We ran r²SCAN+rVV10//rev-vdW-DF2 on the reaction CH3CH(CH3)CH3* → CH3C(CH3)CH3* + H* on Ru/Si-terminated CsCl-type RuSi(110) (remark: not checked against measurements) and found that its reaction energy (each species adsorbed separately) is 0.72 eV.
When tetragonal Ca1 Ni4 Sn2 (space group I4/mcm, tetragonal) (r2SCAN structure) is calculated with r²SCAN with spin–orbit coupling + Boltzmann transport with a constant mean free path (remark: not checked against measurements), the transverse orbital magnetoresistance Δρ/ρ (averaged over three axes, with field times mean free path at 100 T nm) is 3.0 %, the transverse orbital magnetoresistance Δρ/ρ (averaged over three axes, with field times mean free path at 1000 T nm) is 54 %, the longitudinal orbital magnetoresistance Δρ/ρ (averaged over three axes, with field times mean free path at 100 T nm) is 1.3 % and the longitudinal orbital magnetoresistance Δρ/ρ (averaged over three axes, with field times mean free path at 1000 T nm) is 24 %.
We ran transition-state theory on RPBE//r²SCAN+rVV10 on the reaction Si-H* + InMe3 → Si-InMe2* + CH4 (ligand exchange on a hydrogen-ended surface) on H-passivated Si(111) with a single H on every outermost Si atom (1.15 nm² cell) (remark: not checked against measurements) and found that its log10 of the rate of crossing the barrier in s⁻¹ (from the gas at 1 Torr, per free site, 100 °C) is -20.7, its log10 of the rate of crossing the barrier in s⁻¹ (from the gas at 1 Torr, per free site, 200 °C) is -16.2, its log10 of the rate of crossing the barrier in s⁻¹ (from the gas at 1 Torr, per free site, 300 °C) is -13.3 and its log10 of the rate of crossing the barrier in s⁻¹ (from the gas at 1 Torr, per free site, 400 °C) is -11.2.
When the reaction [C4H9S]* + MoO2(acac)2 → acac* + [C4H9S]MoO2(acac) (MoO2(acac)2 = bis(acetylacetonato)dioxomolybdenum) at a full inhibitor layer of butanethiol (bound by BuSH → C4H9S* + ½ H2; 5.9 per nm²) on bare (110) face of molybdenum (1.54 nm² cell) is calculated with rev-vdW-DF2//r²SCAN+rVV10 (remark: not checked against measurements; a structure isn't fully relaxed; from a constrained structure, not a true saddle; its electronic state is in doubt), the transition-state energy (relative to the separated reactants) is 6.51 eV and the activation barrier (from the adsorbed state) is 7.19 eV.
We ran r²SCAN+rVV10 on Si(OEt)4 adsorbed on fluorinated monoclinic ZrO2(-111), with 18.0 F per nm² (coverage 0.75 per nm², intact) (remark: the surface is metastable, as it has a lower form; a bond of the surface opens) and found that its shortest bond from adsorbate O to surface Zr is 2.29 Å, its largest change in C-O bond length on adsorption is 0.045 Å, its largest change in Si-O bond length on adsorption is 0.039 Å and its largest change in C-C bond length on adsorption is -0.010 Å.
When BaAg5 (space group P6/mmm) (r2SCAN structure) is calculated with r²SCAN with spin–orbit coupling + Boltzmann transport with a constant mean free path (remark: the same calculation in r2SCAN missed its lab check; so anisotropic that a polycrystal's value can lie far from the mean), the apparent carrier density from the size of the mean Hall coefficient at 295 K is 2.01 ×10²² cm⁻³ and the Hall mobility at 295 K per nm of mean free path is 2.09 cm²/(V s).
When interstitial Si in monoclinic HfO2 (space group P21/c) is calculated with DD-RSH-CAM (remark: a further charge may be stable; a lower state may be missing; this method missed its lab check), the highest stable charge is 4 e and the lowest stable charge is 0.00 e.
We ran optB88-vdW//rev-vdW-DF2 on tetragonal Nb1 P1 (space group I41md, tetragonal) (remark: not checked against measurements) and found that its energy of formation (from solid Nb and black phosphorus) is -1.00 eV/atom.
We ran r²SCAN+rVV10 on a 3-layer stack of WSi2N4 in AbBcBbA CaAbAaC AcCbCcA stacking (sites lettered from the bottom, anions in capitals) (remark: not checked against measurements) and found that its valence band maximum relative to the vacuum above (at Γ) is -5.160 eV, its share of the valence band maximum on layer 1 from the bottom is 3 %, its share of the valence band maximum on layer 2 from the bottom is 59 %, its share of the valence band maximum on layer 3 from the bottom is 39 %, its conduction band minimum relative to the vacuum above (at K) is -3.094 eV and its share of the conduction band minimum on layer 1 from the bottom is 100 %.
We ran DD-PBE0 on HSE06 geometries on a Fe_In center in c-In2O3 (charge 0, spin 5/2, on the In site with 6 O at a mean 2.19 Å, about C2 symmetry, nucleus: In with 6 O at 2.12 to 2.24 Å, 3.35 Å from the atom with the most spin, mean of 2 alike) (remark: the isotropic part lacks core polarization) and found that its isotropic ¹¹⁵In hyperfine coupling a is -1.29 MHz and its axial ¹¹⁵In hyperfine coupling b (A∥ = a + 2b) is 0.45 MHz.
When an H atom (neighbours In at 1.91 Å (which has 5 O), Ga at 1.95 Å (4 O); nearest O at 1.99 and 2.27 Å) at interstitial H (charge 0; as H on metal; nearest metals In at 1.9 Å, Ga at 2.0 Å, Zn at 2.4 Å, In at 3.5 Å and Zn at 3.6 Å) in a-In–Ga–Zn–O with cation ratio In:Ga:Zn = 3:1:1 is calculated with HSE06 on r²SCAN geometries (remark: a learned potential made the glass; the structure isn't a minimum in HSE06; this form is never the stable one in HSE06), the isotropic ¹H hyperfine coupling is 675 MHz, the principal ¹H hyperfine value (smallest in size) is 671 MHz, the principal ¹H hyperfine value (middle in size) is 675 MHz and the principal ¹H hyperfine value (largest in size) is 681 MHz.
We ran hybrid DFT (HSE06) on interstitial Mo in 4H-SiC (space group P63mc) (in its lowest form at each charge) (remark: not checked against measurements) and found that its lowest principal value of the elastic dipole (positive if it expands the crystal) (charge 0) is 7.4 eV, its middle principal value of the elastic dipole (positive if it expands the crystal) (charge 0) is 26.6 eV and its highest principal value of the elastic dipole (positive if it expands the crystal) (charge 0) is 26.6 eV.
We ran DFT (r2SCAN) on an O atom (neighbours Zn at 1.82 Å (which has 4 O), Zn at 1.89 Å (4 O), Zn at 1.91 Å (4 O); 2.63 Å from the defect) at an O vacancy (charge +2; the missing O was bonded to 1 Ga and 2 Zn; nearest metals Zn at 1.9 Å, Ga at 2.4 Å, Zn at 2.5 Å, Ga at 2.8 Å and Zn at 3.6 Å) in a-In–Ga–Zn–O with cation ratio In:Ga:Zn = 1:3:6 (remark: such values missed their lab check; a learned potential made the glass) and found that its quadrupole coupling C_Q of ¹⁷O is 4.61 MHz and its field-gradient asymmetry η is 0.12.
When an unsupported (001) nanosheet comprising 2 cationic layers of orthorhombic Pca21-Hf0.5Zr0.5O2 (polar axis c, Hf and Zr in alternate planes, 1×2 cell, with 1 × (O²⁻ added on the positive face and O²⁻ taken off on the negative face) per 53 Å² cell, faces named by its polarization as cut) is calculated with r²SCAN+rVV10 (remark: not checked against measurements; the film left that phase as it relaxed, and what it became depends on the search), the excess stress per face along the cell's 5.04 Å edge (positive if tensile) is -0.57 N/m, the excess stress per face perpendicular to the cell's 5.04 Å edge (positive if tensile) is 0.81 N/m and the magnitude of the shear excess stress per face along the cell's 5.04 Å edge is 0.00 N/m.
We ran BEEF-vdW on rev-vdW-DF2 geometries on an ordered monolayer of the aminosilane C10H16F9NSi (O-H* + R-SiMe2(NMe2) → O-SiMe2R* + HNMe2, R = 1H,1H,2H,2H-perfluorohexyl) on α-cristobalite SiO2(101) surface with 4.9 single silanol groups per nm² (2.45 molecules per nm², 2 per cell) (remark: not checked against measurements) and found that its reaction energy per molecule (from the uncoated surface and the gas, negative if favourable) is -1.19 eV.
When BaSnO3 crystallized in a perovskite lattice ((110) film at +2% biaxial strain, space group Cmmm, pseudocubic axes a ≤ b) is calculated with r²SCAN+rVV10 (remark: not checked against measurements; from finite fields, so perhaps 2-3% low), the optical permittivity along a is 3.90, the optical permittivity along b is 3.93 and the optical permittivity along c is 4.38.